Simulation summary

* Cs2Ag2ZrTe4 in C222: r2SCAN+rVV10 dω/dP of the highest-frequency phonon 4.1 cm-1/GPa, Grüneisen constant of the highest-frequency vibration 0.40, γ_min for phonon modes with ω ≥ 50 cm-1 0.26, elastic bulk modulus 23 GPa
* barium zincate in Pna21, No. 33: DFT (r2SCAN) (remark: has imaginary modes) most negative phonon frequency -15 cm^-1, phonon cutoff frequency 596 cm^-1, highest long-wavelength LO phonon frequency ωLO 596 cm^-1
* boron oxide-II: DFT (r2SCAN) phonon cutoff frequency 1537 cm^-1, highest long-wavelength LO phonon frequency ωLO 1537 cm^-1, mean phonon frequency 726 cm^-1, first-moment Debye temperature 1392 K, widest gap in the phonon density of states 0 cm^-1, ZPVE 135.0 meV per atom [experiment: B2O3 (amorphous): Debye temperature 276 K (from elastic constants)]
* MnP-type platinum monogermanide: DFT (r2SCAN) 1D u_rms(Pt) at 0 K 0.032 Å, 1D u_rms(Ge) at 0 K 0.039 Å
* ordered ZnSe0.75S0.25 in R3m, No. 160, S 2p core level, reference: 2H-TaS2, in space group 194: DFT (r2SCAN) binding energy EB (E_VBM = 0) 161.37 eV, BE shift 0.56 eV, core-level shift excluding final-state screening -0.10 eV, BE shift due to core-hole screening 0.66 eV
* K2(OH)Br in P21/m, electrons: HSE06 with spin–orbit coupling Seebeck coefficient at 900 K and a carrier concentration of 1e+18 cm⁻³ -527 μV/K, Seebeck coefficient at 900 K and a carrier concentration of 1e+19 cm⁻³ -330 μV/K, Seebeck coefficient at 900 K and a carrier concentration of 1e+20 cm⁻³ -150 μV/K
* AlCuSeTe in I212121, No. 24: HSE06 with spin–orbit coupling Seebeck coefficient along a at zero doping and T = 900 K -527 μV/K, intrinsic Seebeck coefficient along the b axis at 900 K -528 μV/K, Seebeck tensor component Scc at 900 K without doping -573 μV/K
* zinc-blende CdS in F-43m, electrons: r2SCAN with spin–orbit coupling Seebeck coefficient at 600 K and a carrier concentration of 1e+18 cm⁻³ -350 μV/K, Seebeck coefficient at 600 K and a carrier concentration of 1e+19 cm⁻³ -168 μV/K, Seebeck coefficient at 600 K and a carrier concentration of 1e+20 cm⁻³ -53 μV/K
* Ca2S5Sb2 in P21/c, No. 14, holes: HSE06 with spin–orbit coupling Seebeck coefficient at 600 K and a carrier concentration of 1e+18 cm⁻³ 563 μV/K, Seebeck coefficient at 600 K and a carrier concentration of 1e+19 cm⁻³ 365 μV/K, Seebeck coefficient at 600 K and a carrier concentration of 1e+20 cm⁻³ 175 μV/K, Seebeck coefficient at 600 K and a carrier concentration of 1e+21 cm⁻³ 61 μV/K
* MnSc2VO6 in P1, at 300 K: r2SCAN+U intragrain lattice thermal conductivity along a for a grain size of 100 nm 5.0 W m⁻¹ K⁻¹, κL along b in a single 100 nm grain 4.8 W m⁻¹ K⁻¹, phonon thermal conductivity in the c direction inside one 100 nm grain 4.7 W m⁻¹ K⁻¹
* HfTi7N8 in Fm-3m, at 300 K: DFT (r2SCAN) 50% thermal conductivity accumulation frequency 99 cm^-1, 90% thermal conductivity accumulation frequency 207 cm^-1
* CaLa2Se4 in I-42d, No. 122, 300 K: r2SCAN+rVV10 50% thermal conductivity accumulation frequency 46 cm^-1, 90% thermal conductivity accumulation frequency 134 cm^-1